First-principles data

formula	symmetry	case	method	remark	result
single interstitial Zn atom in a-La2Si2O7	-	charge +2, mean over cells	r²SCAN	a learned potential made the glass	Bader charge of zinc (Zn) at the beginning of the diffusion hop 1.34 e; net spin moment at the initial site of the migration path 0.0 Bohr magnetons; minimum Zn–neighbour separation at the beginning of the migration path 1.92 Å; strain energy of the glass in the initial state of migration 2.83 eV
HfN	Fm-3m, no. 225	added Zn atom, having taken the site of one N, which it pushed off	r²SCAN	-	net Bader charge of zinc -1.11 e; atomic magnetic moment of zinc 0 Bohr magnetons; defect relaxation volume 22.8 Å3; d_min(Zn-N) 1.85 Å; d_min(Zn-Hf) 2.39 Å
Zn_Ru substitutional defect in amorphous Ru70Ta30	-	mean over sites	r²SCAN	a learned potential made the glass	Q_B(Zn) 0.02 e; Zn Bader volume 11.8 Å3; local moment on the Zn atom 0 Bohr magnetons; shortest Zn–X distance (X = any atom) 2.52 Å